Calculations on B<sub>2</sub>FeInO<sub>6</sub> (space group R-3, rhombohedral) (evaluated at temperature T = 300 K) with r²SCAN+U yield a force from third-order IFCs as % of that from second-order IFCs at classical thermal displacements of 13, a percent of heat-carrying phonon scattering due to four-phonon processes of 3 and a percentage contribution of tunneling to thermal conductivity of 2.
With DFT-r2SCAN, we obtain for CuK<sub>6</sub>O<sub>8</sub>Si<sub>2</sub> (space group P-1, triclinic) (evaluated at temperature T = 300 K) a force from third-order IFCs as % of that from second-order IFCs at classical thermal displacements of 18, a percent of heat-carrying phonon scattering due to four-phonon processes of 13 and a percentage contribution of tunneling to thermal conductivity of 22.
With DFT-r2SCAN, we obtain for O<sub>4</sub>PbZr (space group I4<sub>1</sub>md, tetragonal) (evaluated at temperature T = 600 K) a force from third-order IFCs as % of that from second-order IFCs at classical thermal displacements of 22, a percent of heat-carrying phonon scattering due to four-phonon processes of 11 and a percentage contribution of tunneling to thermal conductivity of 15.
With DFT-r2SCAN, we obtain for GaRhF6 (space group R-3) (at 600 K) a force from third-order IFCs as % of that from second-order IFCs at classical thermal displacements of 24, a percent of heat-carrying phonon scattering due to four-phonon processes of 13 and a percentage contribution of tunneling to thermal conductivity of 7.
With r²SCAN+U, we obtain for Cr<sub>2</sub>O<sub>6</sub>ScV (space group R3, rhombohedral) (evaluated at temperature T = 600 K) a force from third-order IFCs as % of that from second-order IFCs at classical thermal displacements of 20, a percent of heat-carrying phonon scattering due to four-phonon processes of 5 and a percentage contribution of tunneling to thermal conductivity of 7.
With r²SCAN+U, we obtain for BiCoO<sub>6</sub>Ru (space group P312, trigonal) (evaluated at temperature T = 600 K) a force from third-order IFCs as % of that from second-order IFCs at classical thermal displacements of 22, a percent of heat-carrying phonon scattering due to four-phonon processes of 14 and a percentage contribution of tunneling to thermal conductivity of 19.
With r²SCAN+rVV10, we obtain for dysprosium(III) chloride (space group Cmcm, orthorhombic) (evaluated at temperature T = 300 K) a force from third-order IFCs as % of that from second-order IFCs at classical thermal displacements of 17, a percent of heat-carrying phonon scattering due to four-phonon processes of 7 and a percentage contribution of tunneling to thermal conductivity of 4.
With r²SCAN+rVV10, we obtain for Cd<sub>4</sub>HgSe<sub>5</sub> (space group R3m, rhombohedral) (evaluated at temperature T = 300 K) a force from third-order IFCs as % of that from second-order IFCs at classical thermal displacements of 25, a percent of heat-carrying phonon scattering due to four-phonon processes of 36 and a percentage contribution of tunneling to thermal conductivity of 8.
With r²SCAN+rVV10, we obtain for CsNaSe (space group P4/nmm, tetragonal) (evaluated at temperature T = 300 K) a force from third-order IFCs as % of that from second-order IFCs at classical thermal displacements of 25, a percent of heat-carrying phonon scattering due to four-phonon processes of 13 and a percentage contribution of tunneling to thermal conductivity of 5.
With r²SCAN+rVV10, we obtain for In<sub>2</sub>SiTe (space group I-42d, tetragonal) (evaluated at temperature T = 300 K) a force from third-order IFCs as % of that from second-order IFCs at classical thermal displacements of 19, a percent of heat-carrying phonon scattering due to four-phonon processes of 20 and a percentage contribution of tunneling to thermal conductivity of 1.
With DFT-r2SCAN, we obtain for FNaO<sub>4</sub>PY (space group C2/m, monoclinic) (evaluated at temperature T = 300 K) a force from third-order IFCs as % of that from second-order IFCs at classical thermal displacements of 13, a percent of heat-carrying phonon scattering due to four-phonon processes of 25 and a percentage contribution of tunneling to thermal conductivity of 26.
With r²SCAN+rVV10, we obtain for Na3Ca3AlSb4 (space group P63mc) (at 300 K) a force from third-order IFCs as % of that from second-order IFCs at classical thermal displacements of 22, a percent of heat-carrying phonon scattering due to four-phonon processes of 8 and a percentage contribution of tunneling to thermal conductivity of 19.
With r²SCAN+U, we obtain for Mn2FeNbO6 (space group R3) (at 300 K) a force from third-order IFCs as % of that from second-order IFCs at classical thermal displacements of 16, a percent of heat-carrying phonon scattering due to four-phonon processes of 6 and a percentage contribution of tunneling to thermal conductivity of 10.
Calculations on AlCu<sub>2</sub>O<sub>4</sub>Sc (space group P-3m1, trigonal) (evaluated at temperature T = 300 K) with DFT-r2SCAN yield a force from third-order IFCs as % of that from second-order IFCs at classical thermal displacements of 17, a percent of heat-carrying phonon scattering due to four-phonon processes of 13 and a percentage contribution of tunneling to thermal conductivity of 2.
Calculations on the copper magnesium oxide CuMgO₂ (space group I4₁/amd) (at a temperature of 600 K) with DFT-r2SCAN yield a force from third-order IFCs as % of that from second-order IFCs at classical thermal displacements of 24, a percent of heat-carrying phonon scattering due to four-phonon processes of 20 and a percentage contribution of tunneling to thermal conductivity of 9.
With DFT-r2SCAN, we obtain for AlO<sub>5</sub>ScSr<sub>2</sub> (space group Ima2, orthorhombic) (evaluated at temperature T = 300 K) a force from third-order IFCs as % of that from second-order IFCs at classical thermal displacements of 15, a percent of heat-carrying phonon scattering due to four-phonon processes of 14 and a percentage contribution of tunneling to thermal conductivity of 22.
Calculations on As<sub>4</sub>Ca<sub>5</sub>P<sub>4</sub> (space group C2/m, monoclinic) (evaluated at temperature T = 600 K) with DFT-r2SCAN yield a force from third-order IFCs as % of that from second-order IFCs at classical thermal displacements of 26, a percent of heat-carrying phonon scattering due to four-phonon processes of 23 and a percentage contribution of tunneling to thermal conductivity of 19.
With DFT-r2SCAN, we obtain for GeO2 (space group I-42d) (at 600 K) a force from third-order IFCs as % of that from second-order IFCs at classical thermal displacements of 21, a percent of heat-carrying phonon scattering due to four-phonon processes of 55 and a percentage contribution of tunneling to thermal conductivity of 9.
With DFT-r2SCAN, we obtain for ScWN3 (space group P21/m) (at 300 K) a force from third-order IFCs as % of that from second-order IFCs at classical thermal displacements of 13, a percent of heat-carrying phonon scattering due to four-phonon processes of 3 and a percentage contribution of tunneling to thermal conductivity of 1.
Calculations on Ba<sub>2</sub>MnO<sub>6</sub>Ti (space group R-3m, rhombohedral) (evaluated at temperature T = 600 K) with r²SCAN+U yield a force from third-order IFCs as % of that from second-order IFCs at classical thermal displacements of 20, a percent of heat-carrying phonon scattering due to four-phonon processes of 10 and a percentage contribution of tunneling to thermal conductivity of 24.
With DFT-r2SCAN, we obtain for GeSi<sub>7</sub> (space group P-43m, cubic) (evaluated at temperature T = 600 K) a force from third-order IFCs as % of that from second-order IFCs at classical thermal displacements of 19, a percent of heat-carrying phonon scattering due to four-phonon processes of 11 and a percentage contribution of tunneling to thermal conductivity of 1.
With r²SCAN+rVV10, we obtain for arsenic dioxide (space group P-1, triclinic) (evaluated at temperature T = 300 K) a force from third-order IFCs as % of that from second-order IFCs at classical thermal displacements of 13, a percent of heat-carrying phonon scattering due to four-phonon processes of 13 and a percentage contribution of tunneling to thermal conductivity of 3.
Calculations on AlCa<sub>3</sub>Na<sub>3</sub>P<sub>4</sub> (space group P6<sub>3</sub>mc, hexagonal) (evaluated at temperature T = 600 K) with DFT-r2SCAN yield a force from third-order IFCs as % of that from second-order IFCs at classical thermal displacements of 28, a percent of heat-carrying phonon scattering due to four-phonon processes of 14 and a percentage contribution of tunneling to thermal conductivity of 39.
With DFT-r2SCAN, we obtain for Bi<sub>2</sub>O<sub>6</sub>S (space group C2/c, monoclinic) (evaluated at temperature T = 300 K) a force from third-order IFCs as % of that from second-order IFCs at classical thermal displacements of 13, a percent of heat-carrying phonon scattering due to four-phonon processes of 18 and a percentage contribution of tunneling to thermal conductivity of 36.